compound, symmetry, system, method, computed E_g [eV]
Au₅Ta, #12, at 3 GPa, PBEsol, 0.0